Simulation summary

cubic CoIrP (space group F-43m, cubic)
functional: phonons alone in r2SCAN, at 300 K
electronic mean free path ℓ at T = 300 K calculated with r²SCAN: 18.8 nm

TiNb2Au2 (space group I4mm)
functional: phonons alone in r2SCAN, at 300 K
electronic mean free path ℓ at T = 300 K calculated with r²SCAN: 5.3 nm

tetragonal BaCaRh2H6 (space group P4mm, tetragonal)
functional: phonons alone in r2SCAN, at 300 K
electronic mean free path ℓ at T = 300 K calculated with r²SCAN: 61.2 nm

CuAuSn2 (space group P-3m1)
functional: phonons alone in r2SCAN, at 300 K
electronic mean free path ℓ at T = 300 K calculated with r²SCAN: 13.2 nm

hexagonal Zr3Re3Si2P (space group P-62m, hexagonal)
functional: phonons alone in r2SCAN, at 300 K
electronic mean free path ℓ at T = 300 K calculated with r²SCAN: 17.2 nm

tetragonal BaRhH2 (space group P4/mmm, tetragonal)
functional: phonons alone in r2SCAN, at 300 K
electronic mean free path ℓ at T = 300 K calculated with r²SCAN: 30.8 nm

LaTiSn3 (space group P63/mmc)
functional: phonons alone in r2SCAN, at 300 K
electronic mean free path ℓ at T = 300 K calculated with r²SCAN: 12.2 nm

tetragonal YbCu2Si2 (space group I4/mmm, tetragonal)
functional: phonons alone in r2SCAN, at 300 K
electronic mean free path ℓ at T = 300 K calculated with r²SCAN: 15.8 nm